First-principles data

When WIrTiAl (space group F-43m) (on the lattice of NbIrTiAl) is calculated with DFT-PBEsol, the density of states within about 0.2 eV of the Fermi level is 1.273 states/eV per atom, the mean Fermi velocity is 2.970 10⁵ m/s, the spin polarisation near the Fermi level is -5.03 % and the largest spin moment on one atom is 0.320 μB.

When hexagonal Mg2Cu (space group No. 194) (on the lattice of Mg2Pd) is calculated with MS1, the density of states within about 0.2 eV of the Fermi level is 0.299 states/eV per atom.

We ran r2SCAN-L on ScAg2Al3 (space group P6/mmm) and found that its density of states within about 0.2 eV of the Fermi level is 0.289 states/eV per atom.

When rhombohedral Hf3TaN3 (space group No. 160) is calculated with optB88-vdW, the density of states within about 0.2 eV of the Fermi level is 0.467 states/eV per atom.

We ran r2SCAN+SOC on orthorhombic ordered SrZn2In0.5Ga0.5Ge (space group No. 38) and found that its density of states within about 0.2 eV of the Fermi level is 0.223 states/eV per atom.

When Hf3Ru2Ni (space group P4/mmm) is calculated with SOGGA, the density of states within about 0.2 eV of the Fermi level is 0.671 states/eV per atom.

When MgYScAl (space group F-43m) is calculated with DFT-r2SCAN, the density of states within about 0.2 eV of the Fermi level is 0.590 states/eV per atom, the mean Fermi velocity is 3.593 10⁵ m/s, the Drude plasma energy (mean over directions) is 3.123 eV and the resistivity times mean free path, ρλ (mean over directions) is 19.68 10⁻¹⁶ Ω m².

We ran DFT-HSE06 on tetragonal LaSi2Al2 (space group No. 139) and found that its density of states within about 0.2 eV of the Fermi level is 0.438 states/eV per atom.